{"formula": "GaEt3 adsorbed on hydroxylated monoclinic ZrO2(-111), with 4.5 bridging OH per nm²", "case": "adsorbed without dissociation, 0.75/nm²", "xc": "r2SCAN+rVV10", "remark": "a bond of the surface opens", "shortest bond from adsorbate Ga to surface O [Å]": 2.02, "largest change in Ga-C bond length on adsorption [Å]": 0.057}
{"formula": "monoclinic HfO₂", "case": "Hᵢ-C_O associate, O site in a shell of 3 Hf, mean radius 2.08 Å, charge states +2 and +1 with net moments of 1 μB and 0 μB respectively", "xc": "HSE06", "remark": "it has rearranged away from the named sites; one charge is never the lowest (negative U)", "mass-weighted displacement ΔQ between the charge states (+2/+1) [amu^½ Å]": 2.40, "largest displacement of an atom between the charge states (+2/+1) [Å]": 0.22}